DFT results

r2SCAN meta-GGA predicts that Mg2Sn3 in Imma has a distance between nearest tin atoms of 2.99 angstrom and a shortest Mg–Sn distance of 3.00 angstrom.
r2SCAN meta-GGA predicts that BaIrZn₂Ge in P4/mmm, #123 has a ΔH_f of -0.44 eV/atom.
r2SCAN+rVV10 predicts that Fr₂BiCuBr₆ in Fm3̄m, #225 has a V/N of 33.2 Å³/atom.
r2SCAN+U+rVV10 shifted to the HSE06 gap gives Rb₃Ti₂Br₉ in Cmc2₁, #36 a long-wavelength limit of the optical refractive index n_∞ of 1.89, a high-frequency dielectric constant of 3.57, a real part of the complex refractive index at 589 nm of 1.97, an optical anisotropy Δn in the long-wavelength limit of 0.025, a birefringence at 589 nm of 0.044 and an absorption threshold for vertical transitions at α = 1 μm⁻¹ of 2.43 eV.